amorphous InGaZnO₄ (a-InGaZnO₄), Zn atom (neighbours O at 1.96, 1.96 and 2.04 Å; H at 1.63 Å; nearest metal Zn at 2.96 Å; 1.63 Å from the defect) at interstitial H (charge -1; as H on metal; nearest metals Zn at 1.6 Å, Zn at 1.7 Å, In at 3.2 Å, In at 3.2 Å and Ga at 3.3 Å) / r²SCAN ΔSCF (remark: not checked against measurements; a learned potential made the glass; usually not the lowest form at this charge; without the cell's charged background, about 0.2 eV higher per unit of positive charge) / XPS chemical shift ΔE_b of the Zn 2p level relative to its mean in the defect-free film -0.17 eV
amorphous indium gallium zinc oxide with an atomic ratio of In:Ga:Zn = 3:1:1, Zn atom (neighbours O at 1.90, 1.91, 1.98 and 2.11 Å; nearest metal In at 3.06 Å; 2.87 Å from the defect) at interstitial H (charge +1; as a hydroxyl; nearest metals In at 2.6 Å, In at 2.7 Å, Zn at 2.9 Å, In at 2.9 Å and In at 3.1 Å) / LAK ΔSCF on r²SCAN geometries (remark: not checked against measurements; a learned potential made the glass; without the cell's charged background, about 0.2 eV higher per unit of positive charge) / XPS chemical shift ΔE_b of the Zn 2p level relative to its mean in the defect-free film 0.38 eV
zincite (ZnO), substitutional Sc impurity at the Zn site, charge +1, atom: Zn with 4 O at 1.95 to 2.02 Å, 3.2 Å from the defect / PBEsol ΔSCF on r²SCAN geometries (remark: such values missed their lab check, which had only other elements) / Zn 2p binding energy shift with respect to the pristine bulk 0.50 eV
amorphous In-Zn oxide (In:Zn = 1:3), Zn atom (neighbours O at 1.97, 1.99 and 2.03 Å; H at 1.59 Å; nearest metal Zn at 2.75 Å; 1.59 Å from the defect) at an O vacancy holding one H (charge -1; as H on metal; the missing O was bonded to 1 In and 3 Zn; nearest metals Zn at 1.5 Å, Zn at 1.7 Å, Zn at 1.8 Å, Zn at 2.6 Å and Zn at 2.9 Å) / r²SCAN ΔSCF (remark: not checked against measurements; a learned potential made the glass; metals trap two of the electrons, and in HSE06 such forms are almost never as stable as charge +1; without the cell's charged background, about 0.2 eV higher per unit of positive charge) / XPS chemical shift ΔE_b of the Zn 2p level relative to its mean in the defect-free film -0.11 eV